First-principles data

PET-OMAD-S (machine-learned potential) run on cubic Mg3CdS4 [P-43m], ε_[001] = -0.75%, uniaxial finished: energy relative to the unstrained cell = 0.103 meV/atom, uniaxial stress, positive in tension = -0.193 GPa
PBEsol run on stannite-type Cu2ZnGeTe4, -4.5% [110] uniaxial strain, lateral dimensions fixed finished: energy relative to the unstrained cell = 16.62 meV/atom, uniaxial stress, positive in tension = -4.618 GPa
SCAN run on scheelite-type CaMoO4, (001) biaxial strain, ε = +2% finished: energy relative to the unstrained cell = 5.330 meV/atom, mean in-plane stress, positive in tension = 3.331 GPa
OFR2 run on tetragonal PdO [P42/mmc], +3% uniaxial strain along [001] finished: energy relative to the unstrained cell = 6.049 meV/atom, uniaxial stress, positive in tension = 5.352 GPa
PBEsol run on α-PbO2-type GeO2 [Pbcn], [010], [100] shear strain component = +4.5% finished: energy relative to the unstrained cell = 9.473 meV/atom, shear stress = 7.260 GPa
optB88-vdW run on beta-SeO2, (001) biaxial strain, ε = +1.6% finished: energy relative to the unstrained cell = 1.434 meV/atom, mean in-plane stress, positive in tension = 1.118 GPa
MACE-MPA-0 (machine-learned potential) run on hexagonal ScAl2N3 [P-6m2], ε_[1-100] = -1.5%, uniaxial finished: energy relative to the unstrained cell = 1.247 meV/atom, uniaxial stress, positive in tension = -2.318 GPa
MACE-MPA-0 (machine-learned potential) run on rhombohedral Ti2CuAl3 [R-3m], (11-20) biaxial strain, ε = +1.5% finished: energy relative to the unstrained cell = 5.304 meV/atom, mean in-plane stress, positive in tension = 3.581 GPa